Simulation summary

Task: estimate the r²SCAN result for In1 P1 Si2 (P2_1/m).
Answer: ε∞ (r2SCAN) 11.22

Task: estimate the r2SCAN+rVV10 result for the (001) surface of Si3B4O12 (C2).
Answer: E_surf 0.31 J m⁻²